Calculated properties

According to DFT-r2SCAN, the Ni-B pair (Ni on Cu's site and interstitial B) in copper (space group Fm3̄m) (supercell of 108 sites, pair distance 3.13 Å, 3 shared host neighbours, B with 6 neighbouring Cu) has a local magnetic moment on Ni of 0.00 Bohr magnetons and a local magnetic moment on B of 0.00 Bohr magnetons.